Compound, Symmetry, Case, Method, Remark, Result, measured
GaAl2Sc3N6, #25, -, r²SCAN, -, ρ 4.679 g/cm³; average nearest-neighbor distance 2.101 Å; lattice parameter a 3.038 Å; unit-cell edge length b 4.398 Å; unit cell dimension c 9.099 Å; average distance from the Ga site to its 6 nearest neighbors 2.158 Å, -
CdZnSeTe, P3m1, -, GGA-PBEsol, -, E_form -0.43 eV atom⁻¹, -
Ta2O5, #59, +2.25% isotropic strain within the (010) plane, GGA-PBE, -, CBM effective mass 0.57 m_0, -
Sn3HfSe6S2, -, "two-dimensional structure, isotropic in-plane strain of +1.5%", GGA-PBE, -, CBM effective mass 0.33 m_0, -
TiFe, Pm-3m, +3.6% biaxial strain in the (001) plane, EAM (force field), -, lowest optical-branch frequency at the BZ center (negative for an imaginary mode) 235.6 1/cm, -
MgZn4O5, R3m, -, GGA-PBEsol, -, computed E_gap 0.91 eV, "Zn0.8Mg0.2O (alloy, wurtzite, P63mc): optical gap = 3.75 eV (film, 300 K, nominal composition, Mg fraction 0.1725 by EDX, Tauc plot of absorption)"
SnInCo2, #99, at p = 4 GPa, PET-OMat-S (machine-learned potential), -, V/N 16.1 Å³/atom, -
PdCoFe2, #65, +2% isotropic strain within the (010) plane, DFT-LDA, -, total magnetic moment per atom 1.83 μB/atom, -
Pt3Zn3Al2, R3m, -, GGA-PBEsol, -, DOS near E_F (about ±0.2 eV) 0.291 states/eV per atom, -
L12 PtFe3, -, at p = 9 GPa, RPBE, doubtful, total magnetic moment per atom 2.10 μB/atom, "PtFe3 (Cu3Au (L1_2) type, ordered, Pm-3m) at ambient pressure: saturation moment per atom = 2.2 μB (extrapolated to 0 K, magnetization)"
InHgCs2F6, #225, at p = 3 GPa, SevenNet-l3i5 (machine-learned potential), -, V/N 19.6 Å³/atom, -
RbOH, Cmcm, -, PET-OMat-S+D3(BJ) (machine-learned potential), without LO-TO splitting, highest phonon wavenumber at q = 0 (without LO–TO splitting) 3724 1/cm, -
Na2Tl2PBr, #99, constrained to the Cs2Na2PBr lattice, GGA-PBE, -, computed E_gap 0.36 eV, -
In2GaAlO6, R3, -, r²SCAN, -, computed minimum direct band gap 3.034 eV, -
cubic HfSnO3, -, at p = 3 GPa, GGA-PBEsol, -, CBM effective mass 0.24 m_0, -
AlScN2, #123, -1.5% isotropic strain within the (100) plane, GGA-PBE, -, lowest optical-branch frequency at the BZ center (negative for an imaginary mode) 181.7 1/cm, -